PET-OMat-S (machine-learned potential) predicts that ZrTaNb2Ge2 (zirconium tantalum niobium germanide) [P4mm] has a modulus of rigidity (Hill average) of 51.62 GPa, a Hill Young's modulus EH of 140.0 GPa, an elastic constant C11 of 205.3 GPa, an elastic constant C12 of 193.0 GPa, an elastic constant C13 of 83.55 GPa and an elastic constant C33 of 327.8 GPa.